Simulation summary

Task: estimate the HSE06 result for the silicon-vacancy pair (SiAl–VAl) in AlN (aluminum nitride) (charge +1, spin 3/2, about C1 symmetry, nucleus: N with 3 Al at 1.87 to 1.89 Å, 3.52 Å from the atom with the most spin, mean of 2 alike) (remark: the ground state is unsure).
Answer: principal ¹⁴N hyperfine value (smallest in size) -3.23 MHz, principal ¹⁴N hyperfine value (middle in size) -3.28 MHz, principal ¹⁴N hyperfine value (largest in size) 33.9 MHz and core-polarization part of the isotropic ¹⁴N hyperfine coupling -12.3 MHz